Simulation summary

* CrSi2-type TaGe₂: r2SCAN meta-GGA (remark: without LO-TO splitting) top optical phonon 250 cm-1